| crystal | space group | theory | single-axis rms displacement u$_{rms}$ (Y, 0 K) [Å] | single-axis rms displacement u$_{rms}$ (Al, 0 K) [Å] | single-axis rms displacement u$_{rms}$ (N, 0 K) [Å] |
|---|---|---|---|---|---|
| Al$_{2}$YN$_{3}$ | Cmc2$_{1}$, #36 | DFT-r2SCAN | 0.037 | 0.042 | 0.052 |